Simulation summary

Within r2SCAN+rVV10, (diisopropylamino)silane adsorbed on a full inhibitor layer of aniline (bound by aniline → C6H6N* + ½ H2; 2.6 per nm²), less one molecule per cell, on clean molybdenum (110) surface (1.54 nm² cell) is found to have a minimum interatomic distance between H of the adsorbed molecule and Mo of the substrate surface of 1.79 Å, a minimum interatomic distance between Si of the adsorbed molecule and Mo of the substrate surface of 2.48 Å, a precursor Si height relative to the top of the undisturbed layer (highest heavy atom) of -0.4 Å and a sum of the Bader net atomic charges over the adsorbed molecule of -0.77 e.
H2 adsorbed on amorphous Si3N4 with 4.3 NH2 and 4.3 NH per nm², carrying the product of Mo(C6H6)2 → Mo(C6H6)* + C6H6 (1.16 nm² cell) was studied in r2SCAN+rVV10 (remark: includes a rearrangement of the surface; one patch of a glass that a learned potential made; the adsorbed molecule has a nearly broken bond; the precursor's own reaction is doubtful; the slab has a lower form), where its minimum interatomic distance between H of the adsorbed molecule and Mo of the substrate surface equals 1.81 Å, its largest relative increase in intramolecular H–H bond length on adsorption equals 24 % and its sum of the Bader net atomic charges over the adsorbed molecule equals -0.26 e.